Rb5K3Th2Se8 (P1, #1)
functional: DFT-PBEsol
E_mix (ref. K4ThSe4 and Rb4ThSe4, both C2/m): 2.023 meV/atom